Simulation summary

[HSE06-D3//r2SCAN+rVV10] Mo(NtBu)2(NMe2)2 adsorbed on amorphous SiO2 with 4.1 OH per nm², coverage 0.34 per nm², intact (remark: the same calculation in r2SCAN+rVV10 missed its lab check; one small patch, and a learned potential made the glass; the surface is metastable, as it has a lower form; at best metastable, as a reacted form is lower in r2SCAN+rVV10): adsorbate binding energy E_b (more negative = stronger binding) = -1.38 eV